First-principles data

Task: estimate the PBEsol result for orthorhombic ScHfAg in #62.
Answer: incompressibility 96 GPa